crystal, symmetry, theory, result
Li2TiIr2ZnGa2, P-4m2, r2SCAN, Ti 3d partial density of states at the Fermi level per eV per Ti atom 1.29; Ir 5d partial density of states at the Fermi level per eV per Ir atom 0.49; Zn 3d partial density of states at the Fermi level per eV per Zn atom 0.019; Ga 4s partial density of states at the Fermi level per eV per Ga atom 0.050; Ga 4p partial density of states at the Fermi level per eV per Ga atom 0.58
Ce3NiPt2In3, P-62m, r2SCAN, Ce 5d partial density of states at the Fermi level per eV per Ce atom 0.68; Ce 4f partial density of states at the Fermi level per eV per Ce atom 2.72; Ni 3d partial density of states at the Fermi level per eV per Ni atom 0.51; Pt 5d partial density of states at the Fermi level per eV per Pt atom 0.13; In 5s partial density of states at the Fermi level per eV per In atom 0.036; In 5p partial density of states at the Fermi level per eV per In atom 0.57
rhombohedral CoAuTe2, "R-3m, #166", r2SCAN, Co 3d partial density of states at the Fermi level per eV per Co atom 0.42; Au 5d partial density of states at the Fermi level per eV per Au atom 0.026; Te 5s partial density of states at the Fermi level per eV per Te atom 0.031; Te 5p partial density of states at the Fermi level per eV per Te atom 0.22
ScZrAs2, I41/amd, r2SCAN, Sc 3d partial density of states at the Fermi level per eV per Sc atom 0.39; Zr 4d partial density of states at the Fermi level per eV per Zr atom 0.90; As 4s partial density of states at the Fermi level per eV per As atom 0.005; As 4p partial density of states at the Fermi level per eV per As atom 0.11
tetragonal CaEu2AsBr3, "P4/mmm, #123", r2SCAN+rVV10, Ca 3d partial density of states at the Fermi level per eV per Ca atom 0.015; Eu 5d partial density of states at the Fermi level per eV per Eu atom 0.020; Eu 4f partial density of states at the Fermi level per eV per Eu atom 0.14; As 4s partial density of states at the Fermi level per eV per As atom 0.00; As 4p partial density of states at the Fermi level per eV per As atom 0.023; Br 4p partial density of states at the Fermi level per eV per Br atom 0.002
anti-Th3P4-type Gd4Sb3, -, r2SCAN+rVV10, Gd 5d partial density of states at the Fermi level per eV per Gd atom 0.22; Gd 4f partial density of states at the Fermi level per eV per Gd atom 0.001; Sb 5s partial density of states at the Fermi level per eV per Sb atom 0.002; Sb 5p partial density of states at the Fermi level per eV per Sb atom 0.035
monoclinic PdCu5Zn4, "C2/m, #12", r2SCAN, Pd 4d partial density of states at the Fermi level per eV per Pd atom 0.20; Cu 3d partial density of states at the Fermi level per eV per Cu atom 0.091; Zn 3d partial density of states at the Fermi level per eV per Zn atom 0.007
Mn4Co8Ga3Ge, R-3m, r2SCAN, Mn 3d partial density of states at the Fermi level per eV per Mn atom 0.56; Co 3d partial density of states at the Fermi level per eV per Co atom 0.64; Ga 4s partial density of states at the Fermi level per eV per Ga atom 0.017; Ga 4p partial density of states at the Fermi level per eV per Ga atom 0.15; Ge 4s partial density of states at the Fermi level per eV per Ge atom 0.016; Ge 4p partial density of states at the Fermi level per eV per Ge atom 0.15
tetragonal Nb2Pt9Cu, "P4/mmm, #123", r2SCAN, Nb 4d partial density of states at the Fermi level per eV per Nb atom 0.29; Pt 5d partial density of states at the Fermi level per eV per Pt atom 0.42; Cu 3d partial density of states at the Fermi level per eV per Cu atom 0.28
tetragonal MnSi2, "P4/mmm, #123", r2SCAN, Mn 3d partial density of states at the Fermi level per eV per Mn atom 0.82; Si 3p partial density of states at the Fermi level per eV per Si atom 0.090
orthorhombic CaMgPtIn, "Amm2, #38", r2SCAN, Ca 3d partial density of states at the Fermi level per eV per Ca atom 0.31; Pt 5d partial density of states at the Fermi level per eV per Pt atom 0.14; In 5s partial density of states at the Fermi level per eV per In atom 0.038; In 5p partial density of states at the Fermi level per eV per In atom 0.52
tetragonal BaRh4As2, "P42/mnm, #136", r2SCAN, Ba 5d partial density of states at the Fermi level per eV per Ba atom 0.24; Rh 4d partial density of states at the Fermi level per eV per Rh atom 0.92; As 4s partial density of states at the Fermi level per eV per As atom 0.046; As 4p partial density of states at the Fermi level per eV per As atom 0.29
Hf2TiNi3PdAs4, Pm, r2SCAN, Hf 5d partial density of states at the Fermi level per eV per Hf atom 0.20; Ti 3d partial density of states at the Fermi level per eV per Ti atom 0.48; Ni 3d partial density of states at the Fermi level per eV per Ni atom 0.17; Pd 4d partial density of states at the Fermi level per eV per Pd atom 0.071; As 4s partial density of states at the Fermi level per eV per As atom 0.006; As 4p partial density of states at the Fermi level per eV per As atom 0.064
La8FeSn2, C2/m, r2SCAN, La 5d partial density of states at the Fermi level per eV per La atom 0.83; La 4f partial density of states at the Fermi level per eV per La atom 0.10; Fe 3d partial density of states at the Fermi level per eV per Fe atom 0.59; Sn 5s partial density of states at the Fermi level per eV per Sn atom 0.021; Sn 5p partial density of states at the Fermi level per eV per Sn atom 0.17
monoclinic Pd3Au8, "C2/m, #12", r2SCAN, Pd 4d partial density of states at the Fermi level per eV per Pd atom 0.29; Au 5d partial density of states at the Fermi level per eV per Au atom 0.075
trigonal HfZr3Sb4, "P3m1, #156", r2SCAN, Hf 5d partial density of states at the Fermi level per eV per Hf atom 0.62; Zr 4d partial density of states at the Fermi level per eV per Zr atom 0.76; Sb 5s partial density of states at the Fermi level per eV per Sb atom 0.003; Sb 5p partial density of states at the Fermi level per eV per Sb atom 0.042
Tb3Ru2Ge3, Cmcm, r2SCAN, Tb 5d partial density of states at the Fermi level per eV per Tb atom 0.42; Ru 4d partial density of states at the Fermi level per eV per Ru atom 0.54; Ge 4s partial density of states at the Fermi level per eV per Ge atom 0.020; Ge 4p partial density of states at the Fermi level per eV per Ge atom 0.19
cubic SrCaInGa, "F-43m, #216", r2SCAN, Sr 4d partial density of states at the Fermi level per eV per Sr atom 0.28; Ca 3d partial density of states at the Fermi level per eV per Ca atom 0.35; In 5s partial density of states at the Fermi level per eV per In atom 0.033; In 5p partial density of states at the Fermi level per eV per In atom 0.58; Ga 4s partial density of states at the Fermi level per eV per Ga atom 0.075; Ga 4p partial density of states at the Fermi level per eV per Ga atom 0.48
tetragonal Ba2Au3InSb4, "P-4m2, #115", r2SCAN+rVV10, Ba 5d partial density of states at the Fermi level per eV per Ba atom 0.16; Au 5d partial density of states at the Fermi level per eV per Au atom 0.098; In 5s partial density of states at the Fermi level per eV per In atom 0.15; In 5p partial density of states at the Fermi level per eV per In atom 0.17; Sb 5s partial density of states at the Fermi level per eV per Sb atom 0.039; Sb 5p partial density of states at the Fermi level per eV per Sb atom 0.35
Hf2Cr4Zn3C3, C2/c, r2SCAN, Hf 5d partial density of states at the Fermi level per eV per Hf atom 0.41; Cr 3d partial density of states at the Fermi level per eV per Cr atom 0.74; Zn 3d partial density of states at the Fermi level per eV per Zn atom 0.016; C 2p partial density of states at the Fermi level per eV per C atom 0.12
rhombohedral ScTiP2, "R-3m, #166", r2SCAN, Sc 3d partial density of states at the Fermi level per eV per Sc atom 0.38; Ti 3d partial density of states at the Fermi level per eV per Ti atom 1.42; P 3p partial density of states at the Fermi level per eV per P atom 0.12
Ba2MgAg6Ga, R-3m, r2SCAN, Ba 5d partial density of states at the Fermi level per eV per Ba atom 0.95; Ag 4d partial density of states at the Fermi level per eV per Ag atom 0.043; Ga 4s partial density of states at the Fermi level per eV per Ga atom 0.082; Ga 4p partial density of states at the Fermi level per eV per Ga atom 0.51
tetragonal Hf4MoAu3, "P4/mmm, #123", r2SCAN, Hf 5d partial density of states at the Fermi level per eV per Hf atom 0.95; Mo 4d partial density of states at the Fermi level per eV per Mo atom 0.90; Au 5d partial density of states at the Fermi level per eV per Au atom 0.15
monoclinic Ba8PtO2, "C2/m, #12", r2SCAN+rVV10, Ba 5d partial density of states at the Fermi level per eV per Ba atom 0.62; Pt 5d partial density of states at the Fermi level per eV per Pt atom 0.058; O 2p partial density of states at the Fermi level per eV per O atom 0.066